Simulation summary

We ran B3LYP-D4/C-PCM with no outer waters on [Sn(C₂H₃N₃)₂(H₂O)₃]2+ (solvent: water) (roughly square pyramidal, singlet, ligand bound by 2 ring N, protonated at ring N ×2; ligand, in any protonation state: 1,2,4-triazole) and found that its shortest bond length from Sn to the ligand's ring N is 2.331 Å, its longest bond length from Sn to the ligand's ring N is 2.403 Å, its shortest bond length from Sn to water is 2.461 Å and its longest bond length from Sn to water is 2.776 Å.